DFT results

AgNbO4Zn in I-4 by CHGNet 0.3.0 (machine-learned potential) (remark: without LO-TO splitting) => highest-frequency Γ mode without LO–TO splitting 782 cm⁻¹